compound; symmetry; case; method; result
trigonal LaYTe₃; P3m1; -; GGA-PBEsol; elastic-constant Debye temperature TD 134.6 K
tetragonal CaMnSO₂; P4/mmm; -; revTPSS; computed VBM–CBM gap 0.00 eV
triclinic Al₂TaNbN₄O₂; P1; biaxial ε∥ = +1%, (001) plane; GGA-PBE; volume 16.7 Å³ per atom
Na6CdBr8; Fm-3m; -; PET-OMAD-S (machine-learned potential); "isotropic shear modulus μ (Hill approximation) 10.21 GPa; Hill-averaged Young's modulus 25.51 GPa; elastic stiffness constant C11 35.14 GPa; elastic stiffness constant C12 7.87 GPa; elastic stiffness constant C44 8.40 GPa; ν_VRH 0.249"
monoclinic Ag₂CuSn; Pm; -; GGA-PBE; "a-axis lattice constant 5.164 angstrom; lattice constant b 4.670 angstrom; c 5.942 angstrom; crystallographic density Dx 9.225 g/cc; average nearest-neighbor distance 2.850 angstrom; β (conventional cell) 90.26 deg"
cubic Rb₂SnBr₆; -; keeping the Rb₂SnCl₆ lattice; GGA-PBE; "average nearest-neighbor distance 2.856 angstrom; d_avg (Br site to first-shell neighbours) 2.619 angstrom"
rock-salt NbN; -; -; SevenNet-l3i5 (machine-learned potential); energy difference ΔE with respect to the P63/mmc phase 170.7 meV/atom
monoclinic HgZn₇Te₈; Pm; biaxial ε∥ = +1.5%, (010) plane; r²SCAN; me* 0.09 mₑ
orthorhombic HfTaSi₄; F222; -; PET-OMAD-S (machine-learned potential); bulk modulus K 156 GPa
CsAu2I3; Cmcm; -; GGA-PBE; me* 0.31 mₑ
WS₂; -; 2D form; r²SCAN; ionisation energy 5.92 eV
Cu2ZnSnS4; I-42m; -; MACE-MPA-0 (machine-learned potential); energy difference ΔE with respect to the I4̄ phase -0.34 meV/atom